{"formula": "rhombohedral ZnInGaO4 (indium gallium zinc oxide)", "sg": "R3m, rhombohedral", "case": "Be replacing In", "xc": "DD-RSH-CAM", "remark": "a charge may not be stable; the host's gap may be too wide; this method missed its lab check", "trap level Et − Ev (2+/+) [eV]": 1.96, "trap depth Ec − Et (2+/+) [eV]": 2.50}